Eu₂Pt₂O₇ (space group No. 227) was studied in r2SCAN, where its magnetization M equals 1.09 Bohr magnetons per atom.
Within r2SCAN, Pd₅Tl₃ (space group No. 63) is found to have a magnetization M of 0.00 Bohr magnetons per atom.
Within r²SCAN+rVV10, Ag4F3 (space group P-3m1) is found to have a magnetization M of 0.00 Bohr magnetons per atom.
Y₁₂Si₂₄N₄₃ (space group No. 35) was studied in r2SCAN (remark: the magnetic order is undecided), where its magnetization M equals 0.01 Bohr magnetons per atom.
Within r2SCAN, Mg₄CdO₅ (space group No. 87) is found to have a magnetization M of 0.00 Bohr magnetons per atom.
Ta₂Si (ditantalum silicide) (space group No. 140) was studied in r2SCAN, where its magnetization M equals 0.00 Bohr magnetons per atom.
Within HSE06, Mg2Ge3O8 (space group C2/m) is found to have a magnetization M of 0.00 Bohr magnetons per atom.
YZr₂O₅Cl (space group No. 14) was studied in PBEsol, where its magnetization M equals 0.00 Bohr magnetons per atom.
Within r2SCAN, Ba7CuAl17Se32 (space group P1) is found to have a magnetization M of 0.00 Bohr magnetons per atom.
Sr₁₀Sb₂Te₇ (space group No. 166) was studied in r²SCAN+rVV10, where its magnetization M equals 0.00 Bohr magnetons per atom.
RbAsS6 (space group Pmn21) was studied in r²SCAN+rVV10, where its magnetization M equals 0.00 Bohr magnetons per atom.
Within r2SCAN, inverse spinel nickel ferrite (space group No. 91) is found to have a magnetization M of 0.29 Bohr magnetons per atom. Experimentally, NiFe2O4 (inverse spinel, Fd-3m) has a saturation moment per atom of 0.343 μB (0 K).
Within r2SCAN, defect spinel Zn₂Ti₃O₈ is found to have a magnetization M of 0.00 Bohr magnetons per atom.
Au₂GeP₃ (space group No. 13) was studied in r2SCAN, where its magnetization M equals 0.00 Bohr magnetons per atom.
Within PBEsol, Pt5Cu (space group I4/mmm) is found to have a magnetization M of 0.00 Bohr magnetons per atom.
CsSe₃S₃ (space group No. 1) was studied in r²SCAN+rVV10, where its magnetization M equals 0.00 Bohr magnetons per atom.
Hf2Ti4HgC4Cl3 (space group P-3m1) was studied in PBEsol, where its magnetization M equals 0.00 Bohr magnetons per atom.
Bi₇Se₁₁ (space group No. 166) was studied in optB88-vdW, where its magnetization M equals 0.00 Bohr magnetons per atom.
Within r²SCAN+rVV10, RbKBeSiSe₄ (space group No. 22) is found to have a magnetization M of 0.00 Bohr magnetons per atom.
Ni3Sb2Se (space group Cmcm) was studied in r²SCAN+rVV10, where its magnetization M equals 0.00 Bohr magnetons per atom.
AlTiGeO₄(AsO₄) (space group No. 144) was studied in HSE06, where its magnetization M equals 0.00 Bohr magnetons per atom.
Within HSE06, RaGe₂O₅ (space group No. 64) is found to have a magnetization M of 0.00 Bohr magnetons per atom.
TmVO4 (space group I41/amd) was studied in r2SCAN (remark: 4f moments left out), where its magnetization M equals 0.00 Bohr magnetons per atom.
Within r2SCAN, ZnBe₃Te₄ (space group No. 115) is found to have a magnetization M of 0.00 Bohr magnetons per atom.